## amorphous In-Zn mixed oxide with a molar In-to-Zn ratio of 1:1, O atom (bonded to 2 In and 2 Zn; 3.95 Å from the defect) at interstitial H (charge +1; as a hydroxyl; nearest metals In at 2.6 Å, In at 2.7 Å, In at 2.8 Å, Zn at 3.0 Å and In at 3.1 Å)
DFT-r2SCAN results
remark: not checked against measurements; a learned potential made the glass; without the cell's charged background, about 0.2 eV higher per unit of positive charge; with the core hole its sign may differ
initial-state O 1s core-level binding energy shift relative to the O average in the defect-free film: -0.33 eV
initial-state O 1s core-level binding energy shift relative to the same atom in the defect-free structure: 0.14 eV

## amorphous In-Ga-Zn oxide (In:Ga:Zn = 2:1:2), O atom (bonded to 3 In; 2.62 Å from the defect) at an O vacancy holding one H (charge -1; as H on metal; the missing O was bonded to 3 In and 1 Zn; nearest metals In at 1.8 Å, In at 2.2 Å, Zn at 2.2 Å, In at 2.3 Å and Zn at 3.7 Å)
DFT-r2SCAN results
remark: not checked against measurements; a learned potential made the glass; it may ionize in a larger cell; metals trap two of the electrons, and in HSE06 such forms are almost never as stable as charge +1; without the cell's charged background, about 0.2 eV higher per unit of positive charge; with the core hole its sign may differ
initial-state O 1s core-level binding energy shift relative to the O average in the defect-free film: -0.42 eV
initial-state O 1s core-level binding energy shift relative to the same atom in the defect-free structure: 0.17 eV